{"formula": "GaAlSe3", "sg": "Cmc2_1", "xc": "rVV10", "volume per atom [Å³ per atom]": 23.8}